Q: What does PBE give for As substituting for C (site 5 of 5) in TaSi4C5 (space group P3m1) (1 in 20) (remark: doubtful: it includes the strain energy of another functional's geometry)?
A: The substitution energy is 2.87 eV.

Task: estimate the PBEsol result for substitutional silicon on the phosphorus site (Si_P) (site 2 of 4) in Al6P4AsSb (space group Cm, #8) (1 in every 12 substituted).
Answer: substitution energy 2.01 eV

Task: estimate the r2SCAN result for a substitutional tin atom (Sn_Ge) in hexagonal-diamond Ge (space group P63/mmc, #194) (1 in every 36 substituted) (remark: doubtful: it includes the strain energy of another functional's geometry).
Answer: substitution energy 0.29 eV

Task: estimate the PBEsol result for substitutional gallium on the zinc site (Ga_Zn) (site 1 of 3) in MgZn3O4 (space group Cm, #8) (-2.4% biaxial strain in the (11-20) plane, 1/12 doping).
Answer: substitution energy -0.10 eV

Q: What does MACE-MPA-0+D3(BJ) (machine-learned potential) give for substitutional lead on the indium site (Pb_In) in CuPt-ordered InGaAs2 (1 in every 7 substituted)?
A: The substitution energy is 1.05 eV.

Task: estimate the PBEsol result for substitutional iodine on the tellurium site (I_Te) in a sheet of HfSiTe (+0.5% in-plane biaxial strain, 1 in 8 substituted) (remark: doubtful).
Answer: substitution energy -0.04 eV

Task: estimate the PBE+D3(BJ) result for substitutional tin on the arsenic site (Sn_As) (site 2 of 4) in GaAl5As6 (space group Pmm2, #25) (1 in every 12 substituted) (remark: doubtful: it includes the strain energy of another functional's geometry).
Answer: substitution energy 1.96 eV

Q: What does r2SCAN give for substitutional aluminum on the mercury site (Al_Hg) (next to 4 Te) in Cd2Hg2SeTe3 (space group R3m, #160) (1 in every 8 substituted)?
A: The substitution energy is -0.42 eV.